Calculated properties

Compound  Case  Theory  Remark  Initial-state Ga 1s binding-energy shift (relative to its element's mean in the defect-free film) [eV]  Initial-state Ga 1s binding-energy shift (relative to the same atom without the defect) [eV]
amorphous InGaZnO4 with a low mass density of 5.53 g cm⁻³  Ga atom (bonded to 4 O; 2.74 Å from the defect) at interstitial H (charge +1; as a hydroxyl; nearest metals Zn at 2.3 Å, Zn at 2.4 Å, In at 2.5 Å, Ga at 2.7 Å and Ga at 3.4 Å)  r²SCAN  not checked against measurements; a learned potential made the glass; without the cell's charged background, about 0.2 eV higher per unit of positive charge; with the core hole its sign may differ  -0.07  0.08